compound	system	method	Wiberg index of the gold–carboxyl oxygen bond	gold–water Wiberg bond order (WBO)
[Au(C2H3O2)(H2O)] in water	linear, singlet, ligand bound by 1 carboxyl O; ligand, in any protonation state: acetate	ωB97M-V/SMD//B3LYP-D4 with no outer waters	0.40	0.28